Simulation summary

| Crystal | Case | Functional | Remark | ¹⁷O Fermi contact term [MHz] | Principal value of A(¹⁷O) with the smallest magnitude [MHz] | Intermediate-magnitude principal value of the ¹⁷O hyperfine tensor [MHz] | ¹⁷O hyperfine principal value (largest in magnitude) [MHz] |
|---|---|---|---|---|---|---|---|
| gallium zinc oxide (amorphous, 2 Ga per 1 Zn) | O atom (neighbours Ga at 1.80 Å (which has 3 O), Zn at 1.98 Å (5 O), Zn at 1.98 Å (5 O); 2.04 Å from the defect) at an O vacancy holding one H (charge 0; as H on metal; the missing O was bonded to 2 Ga and 1 Zn; nearest metals Ga at 1.6 Å, Ga at 1.8 Å, Zn at 2.1 Å, Ga at 3.2 Å and Ga at 3.3 Å) | DFT (r2SCAN) | not checked against measurements; a learned potential made the glass; this form is never the stable one in HSE06 | -26.5 | -12.5 | -12.6 | -54.5 |
| gallium zinc oxide (amorphous, 1 Ga per 1 Zn) | O atom (neighbours Ga at 1.83 Å (which has 3 O), Zn at 1.94 Å (4 O), Zn at 1.98 Å (4 O); 2.82 Å from the defect) at an O vacancy holding one H (charge 0; as H on metal; the missing O was bonded to 2 Ga and 1 Zn; nearest metals Zn at 1.8 Å, Ga at 1.9 Å, Ga at 2.1 Å, Zn at 3.4 Å and Ga at 3.5 Å) | DFT (r2SCAN) | not checked against measurements; a learned potential made the glass; this form is never the stable one in HSE06 | -31.8 | -20.4 | -20.9 | -54.1 |